Computed values

ordered Ga0.5Al0.5P (space group P3m1), -1% biaxial strain in the (0001) plane; GGA-PBEsol; electron effective mass 0.27 m0
AlGa6N2Sb5 (space group Cm); r²SCAN; average DOS within approximately ±0.4 eV of the Fermi level 0.093 states/eV per atom